Computed values

r²SCAN predicts that B₂CTa₂Y (I4/mmm) has a magnetization M of 0.0 μ_B/atom.

r2SCAN+rVV10 predicts that AsHfPS₂ (R3m) has a magnetization M of 0.0 μ_B/atom.

r2SCANh predicts that β-hafnium molybdate has a magnetization M of 0.0 μ_B/atom.

r²SCAN predicts that CdCu₂La₂ (P4/mbm) has a magnetization M of 0.0 μ_B/atom.

GGA-PBE gives B₂Hf₂Zn (P6̄m2) a magnetization M of 0.0 μ_B/atom.

GGA-PBE gives As₃CuTi₅ (P6₃/mcm) a magnetization M of 0.0 μ_B/atom.

GGA-PBE gives CaInPd₂ (Fm3̄m) a magnetization M of 0.0 μ_B/atom.

r²SCAN predicts that Cu₂K₄Sb₃Te₈ (P3̄m1) has a magnetization M of 0.0 μ_B/atom.

r²SCAN predicts that BeCTi (P6̄m2) has a magnetization M of 0.0 μ_B/atom.

r2SCAN+rVV10 predicts that BiBrHgSe₂ (C2/m) has a magnetization M of 0.0 μ_B/atom.

r2SCAN+rVV10 predicts that In₄K (I4/mmm) has a magnetization M of 0.0 μ_B/atom.

r²SCAN predicts that BCo₂Mn (Cmcm) has a magnetization M of 1.5 μ_B/atom.

r2SCAN+U+rVV10 predicts that F₆HgMnNa (P2₁) (remark: the magnetic order is undecided) has a magnetization M of 0.4 μ_B/atom.

GGA-PBE gives AsLiSe₂ (Cc) a magnetization M of 0.0 μ_B/atom.

r2SCAN+U predicts that lead manganite (PbMnO₃) (P6₃mc) has a magnetization M of 0.0 μ_B/atom.

r2SCAN+rVV10 predicts that anti-ThCr2Si2-type BiLa₂O₂ has a magnetization M of 0.0 μ_B/atom.

r²SCAN predicts that ScOsSi (Pnma) has a magnetization M of 0.0 μ_B/atom.

GGA-PBE gives Au₂Cd₂U (I4/mmm) a magnetization M of 0.0 μ_B/atom.

r2SCAN+rVV10 predicts that BiCaPd (Pnma) has a magnetization M of 0.0 μ_B/atom.

r²SCAN predicts that L12 Mn₃Rh has a magnetization M of 1.0 μ_B/atom.

r²SCAN predicts that ordered Cs₀.₅K₀.₅AsO₃ (C2) has a magnetization M of 0.0 μ_B/atom.

r²SCAN predicts that AlCdInTe₄ (I4̄) has a magnetization M of 0.0 μ_B/atom.

r2SCAN+D4 predicts that trichlorosulfonium hexachloroantimonate (SbSCl₉) (C2/m) has a magnetization M of 0.0 μ_B/atom.

r2SCANh predicts that C₂N₆Sr₃ (P1̄) has a magnetization M of 0.0 μ_B/atom.